First-principles data

NbRuCoPt (Pmmm) (-1.5% biaxial strain in the (001) plane) was studied in PBEsol, where its computed band gap equals 0.00 eV.